crystal, case, functional, remark, overall activation barrier per atom for permeation from F2 in the gas phase [eV]
an extra F atom in amorphous Ta50N32O18, "in one cell, at the highest saddle of the easiest endless path, with nearby atoms O 2.14, Ta 2.20, O 2.33, O 2.34, Ta 2.35, Ta 2.41 Å away, without zero-point energy", PBEsol on rescaled r2SCAN geometries, "not checked against measurements; a cell of the glass isn't fully settled; the settled glass's own saddles weren't calculated, which makes the barrier unsure; for H in metallic glasses such barriers are mostly above the measured ones; a learned potential made the glass", -0.53